Computed values

compound	space group	case	theory	remark	result
dried amorphous SiO2 substrate with exposed, strained silicon sites and 1.4 × 10¹⁴ free OH groups per cm²	-	surface Si atom (bonded to 3 O, and to Co of the adsorbate; 1.1 Å below the adsorbate-free surface's top heavy atom) beside reacted CoCp(CO)2 (inserted into a surface Si-O bond), coverage 0.69 per nm²	HSE06 ΔSCF on r2SCAN+rVV10 geometries	its lab check passed, but had no case like this; one small patch, and a learned potential made the glass; the surface is metastable, as it has a lower form; other products may be lower	Si 2p3/2 BE (vs. E_vac of the adsorbate-free surface, one-point calibration to experiment) 107.97 eV; ΔE_B(Si 2p3/2) relative to the substrate line -0.88 eV
amorphous indium gallium zinc oxide with an atomic ratio of In:Ga:Zn = 2:1:2	-	In atom (with a share of the trapped electrons; neighbours O at 2.16, 2.18, 2.32 and 2.36 Å; nearest metal In at 2.90 Å; 5.51 Å from the defect) at interstitial H (charge -1; as a hydroxyl; nearest metals In at 2.6 Å, In at 2.6 Å, Zn at 2.7 Å, Zn at 2.8 Å and Zn at 3.0 Å)	r2SCAN	a learned potential made the glass; it may ionize in a larger cell; metals trap two of the electrons, and in HSE06 such forms are almost never as stable as charge +1; includes a lasting rearrangement of the glass	change in s-orbital occupation in the atomic sphere relative to the same atom in the defect-free structure 0.17
Al2O3	R-3c	corundum-type structure, in shear on (01-12) along [0-111], other stresses relaxed	r2SCAN	not checked against measurements	γ_eng at τ_peak 18.4 %
gas-phase ion-pair formation e⁻ + C6F14 → n-C4F9⁺ + C2F5⁻ + e⁻	-	parent molecule: perfluorohexane	ωB97M-V//ωB97X-D3(BJ)	not checked against measurements	reaction threshold energy from thermochemistry at 0 K 10.63 eV
clean (111) facet of Cu	-	reaction Ta(NMe2)5 → Ta(NMe2)4* + NMe2* (Ta(NMe2)5 = pentakis(dimethylamido)tantalum) at a full inhibitor layer of acetylacetone (enol) (bound by Hacac → C5H7O2* + ½ H2; 2.7 per nm²), 1.48 nm² cell	rev-vdW-DF2//r2SCAN+rVV10	not checked against measurements; an unconfirmed saddle; the inhibitors move aside, over an unknown barrier	E_TS relative to the separated reactants 1.73 eV; activation energy E_a referenced to the adsorbed state 2.31 eV; change in transition-state energy on inhibition, inhibited minus uninhibited, most favourable site on each surface 1.37 eV
amorphous In-Ga-Zn oxide (In:Ga:Zn = 5:1:6)	-	O atom (bonded to 4 Zn at 1.90 to 2.02 Å), defect-free, quenched sample 2	r2SCAN with semicore states	such values missed their lab check; a learned potential made the glass	C_Q(¹⁷O) -1.70 MHz
SiHBr3 adsorbed on Si-terminated Mo3Si(110)	-	-	rev-vdW-DF2	some starts fell apart, so it may be short-lived	shortest Br-Mo distance (adsorbate Br, surface Mo) 2.93 Å; max. Br-Si bond length (adsorbate) 2.26 Å; internal Si-H bond length of the adsorbate 1.48 Å
Ta(CH3)3Cl2* dissociation into Ta(CH3)2Cl2* + CH3* on the nitrogen-terminated (10-11) surface of ε-TaN	-	-	rev-vdW-DF2	this method missed its lab check; it probably has a faster way to split; further bonds break past the saddle	energy barrier for the surface reaction from the adsorbed initial state 0.09 eV; E_TS − E(gas-phase reactant) -3.38 eV
dinickel silicide(0 0 1) slab	Pnma	outer planes as cut: Ni/Si/Ni/Ni at depths of 0.0/0.4/1.0/1.7 Å, axes: 5.0 × 3.7 × 7.0 Å	r2SCAN+rVV10//rev-vdW-DF2	not checked against measurements	E_surf 2.6 J/m²
P21/c HfO2 with 12.5% of the cations replaced by Bi, charge-balanced by O vacancies at 3.12% site concentration	-	stress-free, one quasi-random Hf28Bi4O62 cell	PBEsol	not checked against measurements	energy difference from the polar Pca2_1 phase, E − E(Pca2_1) -26.3 meV per formula unit
otherwise clean Si(001)-2×1	-	reaction SnH2* → SnH* + H* (decomposition of an adsorbed fragment; the group's H moves to a surface Si atom that is bonded to its site) bridging neighbouring atoms of two dimers in one row (Si and Si), 2.36 nm² cell	r2SCAN+rVV10	not checked against measurements; a state with two lone dangling bonds may have a lower, spin-polarized form	reaction energy (ΔE_rxn) -0.52 eV
non-crystalline Ta2O5 with 4.7 surface OH groups per square nanometer	-	reaction O-H* + Mo(NtBu)2(NMe2)2 → O-Mo(NtBu)(NHtBu)(NMe2)2* (Mo(NtBu)2(NMe2)2 = bis(tert-butylimido)bis(dimethylamido)molybdenum), 1.27 nm² cell	ωB97M-V//r2SCAN+rVV10	r2SCAN+rVV10 missed its lab check on barriers; a lower, reacted state exists; crowded by its periodic images; one patch of a glass that a learned potential made; the slab has a lower form	activation energy E_a referenced to the adsorbed state 0.91 eV